First-principles data

Ta8MnB18 (R-3m) was studied in r2SCAN, where its total magnetic moment per atom equals 0.00 Bohr magnetons per atom.
HoGaBr6 (P21/c) was studied in r2SCAN+rVV10 (remark: 4f moments left out), where its total magnetic moment per atom equals 0.00 Bohr magnetons per atom.
Ca5Pm7Tl2Sn2N4 (P2/m) was studied in r2SCAN (remark: 4f moments left out), where its total magnetic moment per atom equals 0.00 Bohr magnetons per atom.
Within r2SCAN, Ni₂Cr₃C (P4₁32) is found to have a total magnetic moment per atom of 0.00 Bohr magnetons per atom.
Within r2SCAN+rVV10, SnCd₃P₂S₂ (P4/mmm) is found to have a total magnetic moment per atom of 0.00 Bohr magnetons per atom.
Within r2SCAN+U, IrMnO₃ (R3̄) is found to have a total magnetic moment per atom of 0.80 Bohr magnetons per atom.
Within r2SCAN, BaMg2In2N4 (P-3m1) is found to have a total magnetic moment per atom of 0.00 Bohr magnetons per atom.
FeCN₂ (P6₃/mmc) was studied in r2SCAN+rVV10, where its total magnetic moment per atom equals 0.00 Bohr magnetons per atom.
Within r2SCAN+rVV10, CdOI₂ (P3̄) is found to have a total magnetic moment per atom of 0.00 Bohr magnetons per atom.
Within r2SCAN, GaNiSc (Pnma) is found to have a total magnetic moment per atom of 0.00 Bohr magnetons per atom.
MnW₂B₄ (Immm) was studied in r2SCAN, where its total magnetic moment per atom equals 0.00 Bohr magnetons per atom.
Within r2SCAN, MnCoGa8 (Pm-3m) is found to have a total magnetic moment per atom of 0.23 Bohr magnetons per atom.
Within r2SCAN, ClF₃ (Pnma) is found to have a total magnetic moment per atom of 0.00 Bohr magnetons per atom.
rhombohedral NbNaO₃ (R3c) was studied in r2SCAN, where its total magnetic moment per atom equals 0.00 Bohr magnetons per atom.
Within r2SCAN+U+rVV10, SnTiO₂ (P2/m) is found to have a total magnetic moment per atom of 0.01 Bohr magnetons per atom.
Within r2SCAN, SnSr₃OS₄ (Cm) is found to have a total magnetic moment per atom of 0.00 Bohr magnetons per atom.
Within r2SCAN, Nb₃U (P2₁/m) (remark: the magnetic order is undecided) is found to have a total magnetic moment per atom of 0.03 Bohr magnetons per atom.
Within r2SCAN+U, PtAu2CrO6 (Cmcm) is found to have a total magnetic moment per atom of 0.00 Bohr magnetons per atom.
Within r2SCAN, Ca₃Sb (Pnma) is found to have a total magnetic moment per atom of 0.25 Bohr magnetons per atom.
TaMnN (P4/nmm) was studied in PBEsol, where its total magnetic moment per atom equals 0.28 Bohr magnetons per atom.
Within r2SCAN, Fe₂MgY (P4mm) (remark: the magnetic order is undecided) is found to have a total magnetic moment per atom of 1.34 Bohr magnetons per atom.
ZnSnP2 (Pna21) was studied in r2SCAN, where its total magnetic moment per atom equals 0.00 Bohr magnetons per atom.
Within r2SCAN, Co₃YB₂ (P6/mmm) is found to have a total magnetic moment per atom of 0.00 Bohr magnetons per atom.
YGa3O6 (P21/c) was studied in r2SCAN, where its total magnetic moment per atom equals 0.00 Bohr magnetons per atom.